Computed values

## ZrMoN2 (space group P4/mmm, no. 123), constrained to the ZrHfN2 lattice
r2SCAN meta-GGA results
electronic DOS in a window of about ±0.2 eV centered on the Fermi energy: 0.686 states/eV per atom
⟨vF⟩: 4.780 10⁵ m/s

## Ba3HfSn2O9 (space group Pmmm, no. 47), constrained to the Ba3HfTi2O9 lattice
r2SCAN meta-GGA results
remark: doubtful
hole conductivity effective mass (directional harmonic mean): 1.566 mₑ

## TaWSi4 (space group C2/m, no. 12), biaxially strained by +1.2% in the (010) plane
DFT (PBE) results
calculated band gap: 0.00 eV

## BiSb (space group P63/mmc, no. 194)
TPSS results
calculated band gap: 0.00 eV

## Ni4AgZn5 (space group P4/mmm, no. 123), +1.5% strain along the [110] axis, no transverse cell relaxation
DFT (PBE) results
average distance from each atom to its closest neighbor: 2.542 Å
minimum distance from Ag to its nearest neighbors: 2.761 Å
maximum first-shell bond length around silver: 2.894 Å

## Sr2SnRuO6 (space group I4/m)
SevenNet-l3i5 (machine-learned potential) results
enthalpy of formation: -1.95 eV per atom

## CaFCl (space group F-43m, no. 216)
DFT-LDA results
remark: without LO-TO splitting
highest optical phonon frequency at Γ: 280 cm⁻¹

## Pt3NiSi4 (space group Pmc21, no. 26), biaxially strained by -1.5% in the (001) plane
DFT (PBE) results
remark: doubtful
elastic strain energy: 5.721 meV/atom